DFT results

| crystal | case | method | remark | result |
|---|---|---|---|---|
| initially clean Ru(0001) after adsorption of 7.9 Cl atoms per nm² | reaction Cl(g) → Cl(surface), 0.76 nm² cell | RPBE//r2SCAN+rVV10 | r2SCAN+rVV10 missed its lab check | ΔEr averaged over coverage from 0 to this value -2.96 eV |
| rearranged configuration of a-Si3N4 with surface NH2 and NH after HCl adsorption at 5.2 molecules/nm² | reaction HCl(g) → HCl(surface, split or whole), 1.16 nm² cell | rev-vdW-DF2//r2SCAN+rVV10 | not checked against measurements; a rebuilt layer, which a real surface needn't reach; its edge-sharing tetrahedra may be unusually reactive; one patch of a glass that a learned potential made | ΔEr averaged over coverage from 0 to this value -1.43 eV; average ΔE of reaction over the coverage range from 3.4 per nm² to the present coverage -1.06 eV |
| initially bare Mo(110), after adsorbing 3.6 H per nm² | reaction H(g) → H(surface), 0.84 nm² cell | RPBE//r2SCAN+rVV10 | r2SCAN+rVV10 missed its lab check | ΔEr averaged over coverage from 0 to this value -2.88 eV |
| initially bare Si(100), with buckled dimers (p(2×2)), after adsorbing 6.8 F per nm² | reaction 1/2 F2(g) → F(surface), 1.18 nm² cell | rev-vdW-DF2//r2SCAN+rVV10 | r2SCAN+rVV10 missed its lab check on metals | ΔEr averaged over coverage from 0 to this value -4.59 eV; average ΔE of reaction over the coverage range from 5.1 per nm² to the present coverage -4.60 eV |
| TiN(100) from a bare start, with 1.4 N per nm² substituted, each by 2 O | reaction N(surface) + O2(g) → 2 O(surface) + 1/2 N2(g), 0.71 nm² cell | rev-vdW-DF2//r2SCAN+rVV10 | not checked against measurements; a rebuilt layer, which a real surface needn't reach | ΔEr averaged over coverage from 0 to this value -5.35 eV |
| initially clean Pt(111) after adsorption of 11.2 O atoms per nm² | reaction O(g) → O(surface), 0.80 nm² cell | r2SCAN+rVV10 | this method missed its lab check; a rebuilt layer, which a real surface needn't reach; r2SCAN+rVV10's magnetism here may be an artefact | ΔEr averaged over coverage from 0 to this value -3.83 eV |
| initially bare monoclinic HfO2(-111), after replacing 6.9 O per nm² by S | reaction O(surface) + H2S(g) → S(surface) + H2O(g), 1.31 nm² cell | RPBE//r2SCAN+rVV10 | not checked against measurements; a rebuilt layer, which a real surface needn't reach | ΔEr averaged over coverage from 0 to this value 0.32 eV; average ΔE of reaction over the coverage range from 5.3 per nm² to the present coverage 0.41 eV |
| rearranged form of bare C54-TiSi2(001), after adsorbing 7.7 Cl per nm² | reaction Cl(g) → Cl(surface), 1.57 nm² cell | r2SCAN+rVV10 | not checked against measurements; a rebuilt layer, which a real surface needn't reach | ΔEr averaged over coverage from 0 to this value -3.76 eV |
| initially clean Cu(100) after adsorption of 15.8 N atoms per nm² | reaction N(g) → N(surface), 1.01 nm² cell | rev-vdW-DF2//r2SCAN+rVV10 | r2SCAN+rVV10 missed its lab check; a rebuilt layer, which a real surface needn't reach | ΔEr averaged over coverage from 0 to this value -4.30 eV |
| hydroxylated wurtzite ZnO(0001) with 5.6 bridging OH per nm², after adsorbing 0.9 HF per nm² | reaction HF(g) → HF(surface, split or whole), 1.08 nm² cell | HSE06//r2SCAN+rVV10 | not checked against measurements; a rebuilt layer, which a real surface needn't reach; the polar slab has an unscreened field | ΔEr averaged over coverage from 0 to this value -1.66 eV |
| H/In2O3(111) (bixbyite, 6.8 atoms nm⁻² adsorbed on the clean surface) | reaction 1/2 H2(g) → H(surface), 1.78 nm² cell | rev-vdW-DF2//r2SCAN+rVV10 | not checked against measurements; a rebuilt layer, which a real surface needn't reach; electrons probably enter the slab's conduction band, so it's sensitive to the cell and method | ΔEr averaged over coverage from 0 to this value -0.25 eV; average ΔE of reaction over the coverage range from 4.5 per nm² to the present coverage 0.00 eV |
| Si0.5Ge0.5(100)-(2×1) with one H per dimer atom, after adsorption of 4.9 HCl per nm² | reaction HCl(g) → HCl(surface, split or whole), 1.23 nm² cell | RPA@PBEsol//r2SCAN+rVV10 | r2SCAN+rVV10 missed its lab check on metals; a rebuilt layer, which a real surface needn't reach; one random arrangement of the alloy | ΔEr averaged over coverage from 0 to this value -0.68 eV |
| initially bare α-Al2O3(0001) with 2.9 × 10¹⁴ O atoms/cm² each replaced by 2 Br | reaction O(surface) + 2 HBr(g) → 2 Br(surface) + H2O(g), 1.37 nm² cell | r2SCAN+rVV10 | not checked against measurements; a rebuilt layer, which a real surface needn't reach | ΔEr averaged over coverage from 0 to this value -1.57 eV; average ΔE of reaction over the coverage range from 0.7 per nm² to the present coverage -1.54 eV |
| initially bare Al(111), after adsorbing 3.6 O per nm² | reaction O(g) → O(surface), 0.83 nm² cell | rev-vdW-DF2//r2SCAN+rVV10 | r2SCAN+rVV10 missed its lab check | ΔEr averaged over coverage from 0 to this value -7.67 eV |
| initially bare amorphous InGaZnO4, after adsorbing 0.9 HF per nm² | reaction HF(g) → HF(surface, split or whole), 1.16 nm² cell | rev-vdW-DF2//r2SCAN+rVV10 | not checked against measurements; one patch of a glass that a learned potential made | ΔEr averaged over coverage from 0 to this value -1.64 eV |
| initially clean NiAl(110) after adsorption of 26.0 H atoms per nm² | reaction H(g) → H(surface), 0.92 nm² cell | RPBE//r2SCAN+rVV10 | r2SCAN+rVV10 missed its lab check; a rebuilt layer, which a real surface needn't reach | ΔEr averaged over coverage from 0 to this value -2.12 eV |